First-principles data

Formula & Symmetry & System & Method & E$_{vac}$ − E$_{VBM}$ [eV] & measured \\
\hline
orthorhombic tridymite (silicon dioxide) & C222$_{1}$, orthorhombic & (1 1 0) face, film thickness 13.2 Å & PBEsol+D3 & 6.16 & SiO2 (amorphous): ionisation energy = 9.4 eV \\